Simulation summary

With RPBE on r²SCAN+rVV10 geometries, we obtain for a zero-bias (short-circuit) capacitor with Ir(110) contacts on both sides of a P21/c HfO2(001) layer (single-domain abrupt model, 8 cation planes, clamped to the polar phase's lattice, twofold axis a along the polar phase's long axis, fcc Ir strained to the film) (remark: not checked against measurements) an out-of-plane electric field in the film (magnitude) of 0.0 MV/cm.